1. alpha-aluminum(III) oxide, Ag<sub>Al</sub> center, total spin moment of 0 μB in the +2 charge state and 1 μB in the +1 charge state: DD-r²SCAN configuration-coordinate difference ΔQ between the q = +2 and q = +1 equilibrium geometries 1.28 amu^½ Å, peak atomic displacement for the +2/+1 charge-state pair 0.14 angstrom
2. H-terminated Ge(111) (one H per surface Ge atom), etch step H(g) → H (on the site's neighbour Ge), with the surface's Ge-Ge parted (the first reaction of H• near the Ge-Ge back bond of (*Ge)3GeH), 1.25 nm² surface cell: r²SCAN+rVV10 ΔE<sub>ZPE</sub> for forming the product from the separated reactants 0.19 eV
3. amorphous In-Ga-Zn-O (In:Ga:Zn = 1:3:6), Zn atom (bonded to 4 O; 3.29 Å from the defect) at interstitial H (charge -1; as H on metal; nearest metals Zn at 1.6 Å, Zn at 1.8 Å, Ga at 2.5 Å, Zn at 3.1 Å and Zn at 3.3 Å): r2SCAN meta-GGA (remark: not checked against measurements; a learned potential made the glass; usually not the lowest form at this charge; without the cell's charged background, about 0.2 eV higher per unit of positive charge; with the core hole its sign may differ) initial-state Zn 1s core-level binding energy shift relative to the Zn average in the defect-free film -0.02 eV, defect-induced initial-state shift in the Zn 1s binding energy of the same atom 0.02 eV
4. insertion WOCl<sub>4</sub>(g) + GeH<sub>2</sub>(g) → WO(GeH<sub>2</sub>Cl)Cl<sub>3</sub>(g): ωB97X-D3(BJ) interatomic distance of the former W–Cl bond in the product 3.25 angstrom, product Mayer bond order for the broken tungsten–chlorine bond 0.14, W-Ge distance in the product (new bond) 2.58 angstrom, Mayer bond order of the new W-Ge bond in the product 0.83, Ge-Cl distance in the product (new bond) 2.18 angstrom, Mayer bond order of the new Ge-Cl bond in the product 0.95
5. decomposition of surface-bound cyclopentadienyl into an adsorbed CCHCHCHCH ring and one hydrogen adatom on the aluminum-terminated (100) face of NiAl: r²SCAN+rVV10//rev-vdW-DF2 (remark: not checked against measurements) ΔE of reaction with adsorbates at infinite separation 0.15 eV
6. low-density amorphous structure of InGaZnO<sub>4</sub> at 5.53 grams per cubic centimetre, Ga atom (bonded to 4 O; 3.93 Å from the defect) at an O vacancy with one H 3.2 Å away (charge -1; as H on metal; the missing O was bonded to 3 In and 1 Ga; the metals nearest to the vacant site are Zn at 1.4 Å, In at 1.8 Å, In at 2.3 Å, Ga at 3.0 Å and Ga at 3.5 Å): r2SCAN meta-GGA (remark: not checked against measurements; a learned potential made the glass; metals trap two of the electrons, and in HSE06 such forms are almost never as stable as charge +1; includes a lasting rearrangement of the glass; without the cell's charged background, about 0.2 eV higher per unit of positive charge; with the core hole its sign may differ) initial-state Ga 1s core-level binding energy shift relative to the Ga average in the defect-free film -0.03 eV, defect-induced initial-state shift in the Ga 1s binding energy of the same atom -0.34 eV
7. amorphous In-Ga-Zn oxide (In:Ga:Zn = 4:2:3), O atom (neighbours Ga at 1.82 Å (which has 2 O), Zn at 1.97 Å (4 O), In at 2.10 Å (5 O); 2.95 Å from the defect) at an O vacancy holding one H (charge 0; as H on metal; the missing O was bonded to 1 In, 1 Ga and 1 Zn; nearest metals Ga at 2.1 Å, Zn at 2.2 Å, In at 2.5 Å, Zn at 3.0 Å and Zn at 3.5 Å): HSE06 on r²SCAN geometries (remark: not checked against measurements; a learned potential made the glass; it may ionize in a larger cell; this form is never the stable one in HSE06) ¹⁷O isotropic hyperfine coupling constant -59.2 MHz, ¹⁷O hyperfine principal value (smallest in magnitude) -44.4 MHz, ¹⁷O HFC tensor principal value of intermediate magnitude -45.9 MHz, ¹⁷O hyperfine principal value (largest in magnitude) -87.3 MHz
8. RuSi (space group Pm-3m), in compression along [110], other stresses relaxed: RPBE (remark: not checked against measurements; in r2SCAN an instability sets in before the peak) compressive σ<sub>ideal</sub> (Cauchy stress, first peak) 37.2 GPa, nominal compressive strain at the stress maximum 13.1 %
9. hafnium(IV) oxide (HfO<sub>2</sub>), primary Hf recoil, baddeleyite, monoclinic angle β = 99°, a < b < c, 7 O nearest neighbours, 192-atom box at 0 K, PKA kicked along [0.39 -0.19 -1], 57° off the direction to a bonded neighbour, path passing 1.2 Å from the O atom 3.5 Å in front, single trajectory with a 42.8 eV PKA: r²SCAN molecular dynamics (remark: may be off, as a trajectory didn't conserve energy well) recoil atom displacement after 1040.06 fs 0.18 angstrom
10. bare cubic TaN(100), distorted, F atom (bonded to B) of intact adsorbed BF3, coverage 0.65 per nm²: r²SCAN+rVV10 (remark: the thin slab distorts; the surface is metastable, as it has a lower form) d(F–B) 1.34 angstrom, height along the surface normal, measured from the adsorbate-free slab's topmost heavy atom 2.8 angstrom
11. outward diffusion of O at the Si/Ti-terminated C54-TiSi2(131) surface, axes a < b < c, the most weakly bound atom of an adsorbed layer of 5.4 O atoms/nm² (4 per cell), with the others left on the surface, from its most stable site up to 2.15 Å deep to that on the surface: rev-vdW-DF2 + harmonic transition-state theory (remark: not checked against measurements; metastable, as a structure with another adatom moved lies lower; a lower route may have been missed; the saddle leads to a state with another adatom moved) log10 k (k in s⁻¹) at 200 °C 12.4, log10 k (k in s⁻¹) at 300 °C 12.5, log10 k (k in s⁻¹) at 400 °C 12.5
12. AlOs (space group Pm-3m), isolated [110] nanowire with a diameter of 1.21 nm, made, Al<sub>18</sub>Os<sub>18</sub> per period, 36 atoms in total: r2SCAN meta-GGA (remark: magnetic here, unlike the bulk, perhaps spuriously; functionals differ widely on its moments) maximum magnetic moment per atomic site 0.72 μB, minimum local magnetic moment (negative if antiparallel to the largest) -0.01 μB, Σμ_i over all atoms in the 36-atom cell 3.15 μB
13. excess In atom in non-crystalline W<sub>64</sub>B<sub>20</sub>N<sub>16</sub>, relaxed from the largest voids, site-averaged: r2SCAN meta-GGA (remark: not checked against measurements; a learned potential made the glass) insertion energy relative to bulk In 2.26 eV
14. bare (110) surface of rutile TiO<sub>2</sub>, ligand transfer O* + Hhfac → O-H* + hfac*, which hands hfac to a top Ti atom (originally bonded to 5 O), 1.15 nm² surface cell: RPBE//r²SCAN+rVV10 (remark: not checked against measurements; sensitive to the slab's thickness) pre-reaction adsorption energy, negative for a bound state 0.55 eV, reaction energy relative to the separated reactants 0.27 eV, ΔE<sub>rxn</sub> (reactants at infinite separation → product, lowest-energy surface found) -0.10 eV
15. elemental tantalum (Ta) (space group Im-3m), interstitial helium atom at the 71° 1/2⟨111⟩ dislocation (mixed character), b = 1/2⟨111⟩, ξ ∥ ⟨111⟩, (110) glide plane, defect repeated periodically every 8.5 Å along the line: r²SCAN on PBEsol geometries (remark: this method missed its lab check) defect–dislocation binding energy, positive for attraction 0.62 eV
16. dissociation of adsorbed Si<sub>3</sub>H<sub>8</sub> into adsorbed SiH<sub>3</sub>SiHSiH<sub>3</sub> and H on I-covered, Si-terminated tetragonal MoSi<sub>2</sub>(112) (5.6 I nm⁻²), surface cell area 1.24 nm²: rev-vdW-DF2 (remark: this method missed its lab check on clean surfaces' barriers; the barrier may be far too high, as the path may not begin at the reactant's lowest pose; the surface itself rearranges; the layer rearranges into a higher form than its reference, and a lower one may exist; the search may have missed a lower arrangement of the layer) transition-state energy referenced to the vapour-phase reactant 0.80 eV, TS energy shift, covered minus clean surface, gas-referenced 0.97 eV
17. β-trisilicon tetranitride, Ti<sub>Si</sub>-P<sub>Si</sub> pair, charge -2, spin 1/2, about C1 symmetry, nucleus: Si with 4 N at 1.67 to 1.75 Å, 3.1 Å from the atom with the most spin: r²SCAN on HSE06 geometries Voronoi spin population of the atom 0.004 electrons
18. ordinary-density a-SiO<sub>2</sub> constructed with a bond-switching algorithm, reaction Si-O + HCl → Si-Cl + H-O of one molecule with one Si-O bond, typical-bond average, N = 3: PBE0-D3(BJ) on r²SCAN+rVV10 geometries (remark: barely checked against measurements; the glass is a bond-switching model; probably about 0.2 eV too low, to judge by coupled cluster on molecules; at some sites the attacked bond doesn't fully break) ΔE‡ (relative to the separated gas molecule and glass) 1.83 eV, barrier height from the molecule's lowest-energy configuration adjacent to the bond 1.82 eV
19. MoS<sub>2</sub> (2H polytype, P63/mmc) containing 5.8×10²⁰ Re atoms per cm³ on 3.12% of its Mo lattice sites, layered bulk, neutral dopants in a periodic supercell, undoped r2SCAN+rVV10 lattice parameters, without SOC: r²SCAN on r²SCAN+rVV10 geometries (remark: not checked against measurements) Fermi energy referenced to the CBM (RBA, dopant-free host, same electron density) 0.091 eV, rigid-band density of states at the Fermi level of the undoped host at the same electron concentration 1.3e+22 per eV per cm³
20. a Ge dangling bond (backed by three Ge) with added H near the interface of GeO2 on Ge(001), 1.4 Å into the Ge from interface 2: HSE06 hybrid DFT (remark: one site in one model) spin-only total magnetic moment of the supercell, charge state 0 0.00 μB
21. adsorbate-free wurtzite-structure ZnO(10-10), ordered monolayer of the phosphonic acid C11H23O3P (R-PO(OH)2 → RPO3H* + H*, R = undec-10-enyl, H* on a surface anion): r²SCAN+rVV10 on rev-vdW-DF2 geometries (remark: not checked against measurements; a small difference, which magnifies errors; at one density or more, a proton has passed between the heads, so the equation gives their average form) grafting energy per additional molecule between grafting densities of 2.98 and 3.98 nm⁻² (negative = favourable) -3.0 eV
22. ordered Hf<sub>0.5</sub>Zr<sub>0.5</sub>O<sub>2</sub> (space group Pc), N<sub>i</sub> center, total spin moment of 0 μB in the +1 charge state and 1 μB in the 0 charge state: r2SCAN meta-GGA (remark: from an extrapolated curve; such values missed their lab check) structural relaxation energy of the q = 0 state from the atomic positions of the q = +1 state 3.63 eV
23. the gas-phase protolysis WH2Cp2 + CH3SH → WH2(CH3S)Cp + CpH: transition-state theory with Eckart tunneling on PBE0-D3(BJ)//ωB97X-D3(BJ) (remark: the same calculation in ωB97M-V missed its lab check on rates; part of the path wasn't followed, so the barrier may be higher) log₁₀ of the second-order rate constant (cm³ molecule⁻¹ s⁻¹) in the infinite-pressure limit at 100 °C -31.6, log₁₀ of the second-order rate constant (cm³ molecule⁻¹ s⁻¹) in the infinite-pressure limit at 200 °C -28.0, log₁₀ of the second-order rate constant (cm³ molecule⁻¹ s⁻¹) in the infinite-pressure limit at 300 °C -25.7, log₁₀ of the second-order rate constant (cm³ molecule⁻¹ s⁻¹) in the infinite-pressure limit at 400 °C -24.0
24. elementary step SiH<sub>2</sub>F<sub>2</sub>* → SiH<sub>2</sub>F* + F* at the Co/Si-terminated (110) surface of CoSi<sub>2</sub>: rev-vdW-DF2 (remark: this method missed its lab check; a lower path, on which other bonds change too, may exist; it probably has a faster way to split; a reactant or product has no intact minimum) transition-state energy referenced to the vapour-phase reactant 0.55 eV
25. HfO<sub>2</sub>/SiO<sub>2</sub> on s-Si<sub>0.75</sub>Ge<sub>0.25</sub>(001) (pseudomorphic to Si), Si atom (bonded to 2 O at 1.61 to 1.89 Å, 1 S at 2.06 Å and 1 Si at 2.35 Å; bonded to the added S; at the Si0.75Ge0.25/SiO2 interface at the channel's upper face) at a Si dangling bond (backed by one Ge, one O and one Si) with added S (charge +1; at the Si0.75Ge0.25/SiO2 interface at the channel's upper face) in a stack: HSE06 ΔSCF (remark: atoms' shifts narrowly missed their lab check; one small model of the interface; the alloy is an ordered stand-in; the defect has rebonded away from its first site; the frozen core made Si's shifts 12% too large in test molecules) shift in the silicon 2p core-electron binding energy from its mean inside the pristine Si<sub>0.75</sub>Ge<sub>0.25</sub> 2.92 eV
26. protonolysis reaction Ti(CH<sub>3</sub>)Cl<sub>3</sub>(g) + HI(g) → Ti(CH<sub>3</sub>)Cl<sub>2</sub>I(g) + HCl(g): transition-state theory with Eckart tunneling on ωB97M-V//ωB97X-D3(BJ) (remark: this method missed its lab check on rates) log₁₀ of the second-order rate constant (cm³ molecule⁻¹ s⁻¹) in the infinite-pressure limit at 100 °C -22.3, log₁₀ of the second-order rate constant (cm³ molecule⁻¹ s⁻¹) in the infinite-pressure limit at 200 °C -20.3, log₁₀ of the second-order rate constant (cm³ molecule⁻¹ s⁻¹) in the infinite-pressure limit at 300 °C -19.0, log₁₀ of the second-order rate constant (cm³ molecule⁻¹ s⁻¹) in the infinite-pressure limit at 400 °C -18.0
27. reaction (CH3)2NNH2* → N(CH3)2* + NH2* on Ru(0001) precovered with 1.3 hfac per nm², 1.59 nm² cell, hfac: hexafluoroacetylacetonate: harmonic transition-state theory on RPBE//rev-vdW-DF2 (remark: may be too fast, as any rise to the separated fragments isn't counted) log10 of the rate constant of the forward reaction in s⁻¹ at 200 °C 8.7, log10 of the rate constant of the forward reaction in s⁻¹ at 300 °C 9.5, log10 of the rate constant of the forward reaction in s⁻¹ at 400 °C 10.2
28. hydrogen transfer from CH<sub>2</sub>CCHCCH* to the Sc/Si-terminated ScSi(010) surface (c < a < b axis convention) to give CH<sub>2</sub>CCHCC* and H*: harmonic transition-state theory on RPBE//rev-vdW-DF2 log10 of the rate constant of the forward reaction in s⁻¹ at 200 °C -0.8, log10 of the rate constant of the forward reaction in s⁻¹ at 300 °C 1.8, log10 of the rate constant of the forward reaction in s⁻¹ at 400 °C 3.6, log10 of the backward rate constant in site⁻¹ s⁻¹ at 300 °C and unit coverages 4.0, log10 of the reactive sticking probability at 300 °C 0.0
29. protonolysis reaction WCl<sub>6</sub>(g) + HCOOH(g) → W(HCOO)Cl<sub>5</sub>(g) + HCl(g): ωB97X-D3(BJ) molar reaction entropy Δ<sub>r</sub>S at T = 298 K and p = 1 bar 8.4 J/(mol K)
30. wurtzite GaN (space group P63mc), Cd on Ga's site next to F on N's site, charge -1: r2SCAN meta-GGA (remark: such values missed their lab check, which had only other elements) Ga 2p binding energy shift relative to defect-free bulk in the initial-state approximation (single atom 3.5 Å from the defect centre) -0.25 eV, Ga 2p binding energy shift relative to defect-free bulk in the initial-state approximation (single atom 3.7 Å from the defect centre) -0.51 eV, Ga 2p binding energy shift relative to defect-free bulk in the initial-state approximation (single atom 4.2 Å from the defect centre) -0.54 eV
31. clean (110) surface of molybdenum, band of the antisymmetric deformation of CH3 bonded to Si (2 modes per cell) at the reacting site before the step Cl* + SiMe3* → SiMe3Cl (earlier: SiMe3Cl dissociates at its bond to Cl), cell area 1.1 nm²: r²SCAN+rVV10 (remark: not checked against measurements) IR intensity per cell with the field normal to the surface 0.6 km/mol
32. the gas-phase ligand exchange BBr3 + SiH2Cl2 → BHBr2 + SiHBrCl2: transition-state theory with Eckart tunneling on ωB97M-V//ωB97X-D3(BJ) (remark: not checked against measurements) log₁₀ of the second-order rate constant (cm³ molecule⁻¹ s⁻¹) in the infinite-pressure limit at 100 °C -26.6, log₁₀ of the second-order rate constant (cm³ molecule⁻¹ s⁻¹) in the infinite-pressure limit at 200 °C -24.2, log₁₀ of the second-order rate constant (cm³ molecule⁻¹ s⁻¹) in the infinite-pressure limit at 300 °C -22.5, log₁₀ of the second-order rate constant (cm³ molecule⁻¹ s⁻¹) in the infinite-pressure limit at 400 °C -21.4